Calculated properties

## amorphous Al2O3 between Pt(111) electrodes, mean line of the regular Pt atoms inside the electrode in a stack
PBEsol on r²SCAN geometries results
remark: one small model of the interface
RMS deviation of per-atom initial-state Pt 4f shifts from their mean: 0.05 eV

## pair of Pt(111) electrodes separated by amorphous ZrO₂, mean line of the regular Pt atoms inside the electrode in a stack
PBEsol on r²SCAN geometries results
remark: one small model of the interface
RMS deviation of per-atom initial-state Pt 4f shifts from their mean: 0.04 eV